Zr3Rh4Si4 [Immm] was studied in DFT (r2SCAN), where its unscreened Drude plasma energy equals 3.44 eV, its lowest of the three principal unscreened plasma energies equals 2.51 eV, its lowest plasmon frequency equals 19.46 eV, its solar-weighted absorptance of an optically thick sample equals 46 %, its light transmittance τv of a 10 nm layer equals 21 % and its spectral width of the hyperbolic regime equals 0.00 eV.
Ba2Au6ZnSn [C2/m] was studied in DFT (r2SCAN), where its unscreened Drude plasma energy equals 3.36 eV, its lowest of the three principal unscreened plasma energies equals 2.41 eV, its lowest plasmon frequency equals 9.31 eV, its LSPR quality factor −ε′/ε″ (λ = 633 nm) equals 0.47, its solar-weighted absorptance of an optically thick sample equals 37 % and its light transmittance τv of a 10 nm layer equals 31 %.
Within r2SCAN+rVV10, Y8PtTe4S3 [R-3m] is found to have an unscreened Drude plasma energy of 2.25 eV, a lowest plasmon frequency of 16.25 eV, a solar-weighted absorptance of an optically thick sample of 58 %, a light transmittance τv of a 10 nm layer of 55 %, a spectral width of the hyperbolic regime of 0.00 eV and an average interband dielectric loss factor ε″ over the 800–2500 nm band of 20.
Within DFT (r2SCAN), La2PtSn3 [Pmm2] is found to have an unscreened Drude plasma energy of 2.65 eV, a lowest of the three principal unscreened plasma energies of 2.23 eV, a lowest plasmon frequency of 12.41 eV, a solar-weighted absorptance of an optically thick sample of 47 %, a light transmittance τv of a 10 nm layer of 27 % and a spectral width of the hyperbolic regime of 0.00 eV.
Within r2SCAN+rVV10, Ca12Bi4N3S [Im-3m] is found to have an unscreened Drude plasma energy of 2.13 eV, a lowest plasmon frequency of 0.85 eV, a spectral width of the transmission window above the plasmon of 0.00 eV, a solar-weighted absorptance of an optically thick sample of 71 %, a light transmittance τv of a 10 nm layer of 54 % and an average interband dielectric loss factor ε″ over the 800–2500 nm band of 2.8.
Ra2LaPtO6 [Fm-3m] was studied in DFT (r2SCAN), where its unscreened Drude plasma energy equals 1.36 eV, its lowest plasmon frequency equals 0.73 eV, its spectral width of the transmission window above the plasmon equals 0.28 eV, its solar-weighted absorptance of an optically thick sample equals 85 %, its light transmittance τv of a 10 nm layer equals 90 % and its average interband dielectric loss factor ε″ over the 800–2500 nm band equals 1.2.
ZrNi [Pmma] was studied in DFT (r2SCAN), where its unscreened Drude plasma energy equals 4.18 eV, its lowest of the three principal unscreened plasma energies equals 3.36 eV, its lowest plasmon frequency equals 15.09 eV, its solar-weighted absorptance of an optically thick sample equals 45 %, its light transmittance τv of a 10 nm layer equals 25 % and its spectral width of the hyperbolic regime equals 0.00 eV.
Ba2Mg6PdZn [Fm-3m] was studied in DFT (r2SCAN), where its unscreened Drude plasma energy equals 2.78 eV, its lowest plasmon frequency equals 9.45 eV, its solar-weighted absorptance of an optically thick sample equals 46 %, its light transmittance τv of a 10 nm layer equals 25 % and its average interband dielectric loss factor ε″ over the 800–2500 nm band equals 22.
Within DFT (r2SCAN), Sc2Ag [Cmcm] is found to have an unscreened Drude plasma energy of 3.27 eV, a lowest of the three principal unscreened plasma energies of 2.78 eV, a lowest plasmon frequency of 11.67 eV, a LSPR quality factor −ε′/ε″ (λ = 633 nm) of 0.17, a solar-weighted absorptance of an optically thick sample of 43 % and a light transmittance τv of a 10 nm layer of 35 %.
Within DFT (r2SCAN), FeGe [Pnma] is found to have an unscreened Drude plasma energy of 4.20 eV, a lowest of the three principal unscreened plasma energies of 3.46 eV, a lowest plasmon frequency of 19.11 eV, a solar-weighted absorptance of an optically thick sample of 44 %, a light transmittance τv of a 10 nm layer of 25 % and a spectral width of the hyperbolic regime of 0.00 eV.
Within DFT (r2SCAN), Ca3Ni7C2 [R-3m] is found to have an unscreened Drude plasma energy of 2.04 eV, a lowest plasmon frequency of 9.46 eV, a LSPR quality factor −ε′/ε″ (λ = 633 nm) of 0.10, a solar-weighted absorptance of an optically thick sample of 46 %, a light transmittance τv of a 10 nm layer of 32 % and a spectral width of the hyperbolic regime of 0.00 eV.
Within DFT (r2SCAN), Sc2NiGe [P2_1/m] is found to have an unscreened Drude plasma energy of 1.93 eV, a lowest of the three principal unscreened plasma energies of 0.87 eV, a lowest plasmon frequency of 15.28 eV, a solar-weighted absorptance of an optically thick sample of 45 %, a light transmittance τv of a 10 nm layer of 26 % and a spectral width of the hyperbolic regime of 0.00 eV.
YRh4GaSn2 [R-3m] was studied in DFT (r2SCAN), where its unscreened Drude plasma energy equals 4.23 eV, its lowest of the three principal unscreened plasma energies equals 2.84 eV, its lowest plasmon frequency equals 13.66 eV, its LSPR quality factor −ε′/ε″ (λ = 633 nm) equals 0.00, its solar-weighted absorptance of an optically thick sample equals 45 % and its light transmittance τv of a 10 nm layer equals 31 %.
Fe2RhCu [I4/mmm] was studied in DFT (r2SCAN), where its unscreened Drude plasma energy equals 6.16 eV, its lowest of the three principal unscreened plasma energies equals 6.03 eV, its LSPR quality factor −ε′/ε″ (λ = 633 nm) equals 0.30, its solar-weighted absorptance of an optically thick sample equals 36 %, its light transmittance τv of a 10 nm layer equals 21 % and its spectral width of the hyperbolic regime equals 0.00 eV.
Within r2SCAN+rVV10, BaSbF [P2_1/m] is found to have an unscreened Drude plasma energy of 1.54 eV, a lowest of the three principal unscreened plasma energies of 0.39 eV, a LSPR quality factor −ε′/ε″ (λ = 633 nm) of 0.45, a solar-weighted absorptance of an optically thick sample of 56 %, a light transmittance τv of a 10 nm layer of 49 % and a spectral width of the hyperbolic regime of 0.00 eV.
UPtSn [F-43m] was studied in DFT (r2SCAN), where its unscreened Drude plasma energy equals 0.69 eV, its lowest plasmon frequency equals 14.55 eV, its solar-weighted absorptance of an optically thick sample equals 56 %, its light transmittance τv of a 10 nm layer equals 31 % and its average interband dielectric loss factor ε″ over the 800–2500 nm band equals 17.
Within DFT (r2SCAN), Zn2InGa2 [I4/mmm] is found to have an unscreened Drude plasma energy of 8.59 eV, a lowest of the three principal unscreened plasma energies of 6.13 eV, a lowest plasmon frequency of 12.49 eV, a LSPR quality factor −ε′/ε″ (λ = 633 nm) of 1.3, a solar-weighted absorptance of an optically thick sample of 17 % and a light transmittance τv of a 10 nm layer of 9 %.
Within DFT (r2SCAN), HfPd2Zn [I4/mmm] is found to have an unscreened Drude plasma energy of 2.47 eV, a lowest of the three principal unscreened plasma energies of 2.27 eV, a lowest plasmon frequency of 13.04 eV, a solar-weighted absorptance of an optically thick sample of 47 %, a light transmittance τv of a 10 nm layer of 22 % and a spectral width of the hyperbolic regime of 0.00 eV.
Within DFT (r2SCAN), LaAg2Si2 [P4/nmm] is found to have an unscreened Drude plasma energy of 4.17 eV, a lowest of the three principal unscreened plasma energies of 3.40 eV, a lowest plasmon frequency of 13.27 eV, a solar-weighted absorptance of an optically thick sample of 43 %, a light transmittance τv of a 10 nm layer of 24 % and a spectral width of the hyperbolic regime of 0.00 eV.
Within DFT (r2SCAN), YGa2Sn [P4/mmm] is found to have an unscreened Drude plasma energy of 7.23 eV, a lowest plasmon frequency of 14.01 eV, a LSPR quality factor −ε′/ε″ (λ = 633 nm) of 0.51, a solar-weighted absorptance of an optically thick sample of 26 %, a light transmittance τv of a 10 nm layer of 15 % and a spectral width of the hyperbolic regime of 0.00 eV.
Within DFT (r2SCAN), Y6PtS5 [C2/m] is found to have an unscreened Drude plasma energy of 1.97 eV, a lowest of the three principal unscreened plasma energies of 1.81 eV, a LSPR quality factor −ε′/ε″ (λ = 633 nm) of 0.53, a solar-weighted absorptance of an optically thick sample of 48 %, a light transmittance τv of a 10 nm layer of 51 % and an average interband dielectric loss factor ε″ over the 800–2500 nm band of 31.
TaPt6In [P4/mmm] was studied in DFT (r2SCAN), where its unscreened Drude plasma energy equals 1.96 eV, its lowest of the three principal unscreened plasma energies equals 1.89 eV, its solar-weighted absorptance of an optically thick sample equals 40 %, its light transmittance τv of a 10 nm layer equals 11 % and its average interband dielectric loss factor ε″ over the 800–2500 nm band equals 29.
Ni2SnAs [Pmmn] was studied in DFT (r2SCAN), where its unscreened Drude plasma energy equals 5.75 eV, its lowest of the three principal unscreened plasma energies equals 5.11 eV, its lowest plasmon frequency equals 18.00 eV, its LSPR quality factor −ε′/ε″ (λ = 633 nm) equals 0.32, its solar-weighted absorptance of an optically thick sample equals 37 % and its light transmittance τv of a 10 nm layer equals 32 %.
Within DFT (r2SCAN), Sr5Rh3 [P6_3/mcm] is found to have an unscreened Drude plasma energy of 2.25 eV, a lowest of the three principal unscreened plasma energies of 1.52 eV, a lowest plasmon frequency of 5.83 eV, a LSPR quality factor −ε′/ε″ (λ = 633 nm) of 0.04, a solar-weighted absorptance of an optically thick sample of 47 % and a light transmittance τv of a 10 nm layer of 35 %.